{"formula": "non-crystalline SiO2 with 4.1 surface OH groups per square nanometer", "case": "RuO4 adsorbed on a full inhibitor layer of HCOOH (bound by HCOOH + OH* → CHO2* + H2O; 4.1 per nm²), 1.45 nm² supercell", "xc": "transition-state theory on HSE06-D3(BJ)//r2SCAN+rVV10", "remark": "not checked against measurements; one patch of a glass that a learned potential made; the slab has a lower form; with estimated vibrations", "Arrhenius activation energy of molecular desorption (250 °C) [eV]": 0.58, "log10 of the rate constant of molecular desorption in s⁻¹ (150 °C)": 8.4, "log10 of the rate constant of molecular desorption in s⁻¹ (250 °C)": 9.8, "log10 of the rate constant of molecular desorption in s⁻¹ (350 °C)": 10.7}
{"formula": "clean W(110)", "case": "ZrCl4 adsorbed on a full inhibitor layer of (dimethylamino)trimethylsilane (bound by SiMe3(NMe2) → SiC5H14N* + ½ H2; 2.0 per nm²), less one molecule per cell,, 1.48 nm² supercell", "xc": "transition-state theory on optB88-vdW//r2SCAN+rVV10", "remark": "not checked against measurements; with estimated vibrations", "Arrhenius activation energy of molecular desorption (250 °C) [eV]": 3.51, "log10 of the rate constant of molecular desorption in s⁻¹ (150 °C)": -24.2, "log10 of the rate constant of molecular desorption in s⁻¹ (250 °C)": -16.2, "log10 of the rate constant of molecular desorption in s⁻¹ (350 °C)": -10.8}
{"formula": "non-crystalline Al2O3 with 7.2 surface OH groups per square nanometer", "case": "SnCl4 adsorbed, 1.11 nm² supercell", "xc": "transition-state theory on ωB97M-V//r2SCAN+rVV10", "remark": "not checked against measurements; one patch of a glass that a learned potential made; the slab has a lower form", "Arrhenius activation energy of molecular desorption (250 °C) [eV]": 1.53, "log10 of the rate constant of molecular desorption in s⁻¹ (150 °C)": -0.5, "log10 of the rate constant of molecular desorption in s⁻¹ (250 °C)": 3.0, "log10 of the rate constant of molecular desorption in s⁻¹ (350 °C)": 5.4, "log10 of the rate constant of molecular desorption in s⁻¹ (450 °C)": 7.0}
{"formula": "clean Ru(0001)", "case": "tetrakis(ethylmethylamido)hafnium adsorbed on a full inhibitor layer of (dimethylamino)trimethylsilane (bound by SiMe3(NMe2) → SiC5H14N* + ½ H2; 1.9 per nm²), less one molecule per cell,, 1.57 nm² supercell", "xc": "transition-state theory on r2SCAN+rVV10", "remark": "not checked against measurements; the inhibitors move aside, over an unknown barrier; with estimated vibrations", "Arrhenius activation energy of molecular desorption (250 °C) [eV]": 2.94, "log10 of the prefactor of molecular desorption in s⁻¹ (250 °C)": 23.8, "log10 of the rate constant of molecular desorption in s⁻¹ (150 °C)": -11.2, "log10 of the rate constant of molecular desorption in s⁻¹ (250 °C)": -4.5, "log10 of the rate constant of molecular desorption in s⁻¹ (350 °C)": 0.0}